DFT-r2SCAN gives monoclinic Ta$_{12}$TlS$_{8}$ (C2) a formation energy per atom of -0.81 eV per atom.